{"formula": "IrW2Ti8(11-1) surface", "sg": "C2/m", "xc": "r2SCAN meta-GGA", "WF [eV]": 3.18}
{"formula": "ScSi3(131) surface", "sg": "Cmcm", "xc": "r2SCAN meta-GGA", "WF [eV]": 4.20}
{"formula": "tau7-Al3Fe2Si3(100) surface", "case": "treated as non-magnetic", "xc": "r2SCAN meta-GGA", "WF [eV]": 4.35}
{"formula": "Nb14S5(103) surface", "sg": "Pnma", "xc": "r2SCAN+rVV10", "WF [eV]": 3.85}
{"formula": "Al4Au4Sr3(110) surface", "sg": "Immm", "xc": "r2SCAN meta-GGA", "WF [eV]": 2.60}
{"formula": "CuTa(102) surface", "sg": "P4/nmm", "xc": "r2SCAN+rVV10", "WF [eV]": 4.69}
{"formula": "UFeIr2", "sg": "P4/mmm", "case": "(110) surface", "xc": "r2SCAN meta-GGA", "WF [eV]": 4.04}
{"formula": "SnNi2Tb2(112) surface", "sg": "Immm", "case": "treated as non-magnetic", "xc": "r2SCAN meta-GGA", "WF [eV]": 3.63}
{"formula": "CsCl-type CeHg", "sg": "Pm-3m", "case": "(310) surface", "xc": "r2SCAN meta-GGA", "WF [eV]": 3.06}
{"formula": "Ti4N(201) surface", "sg": "Cmmm", "xc": "r2SCAN meta-GGA", "WF [eV]": 4.25}
{"formula": "In3Te2(01-15) surface", "sg": "R-3m", "xc": "r2SCAN meta-GGA", "WF [eV]": 4.33}
{"formula": "Zr2N", "sg": "P-3m1", "case": "(01-12) surface", "xc": "r2SCAN meta-GGA", "WF [eV]": 3.07}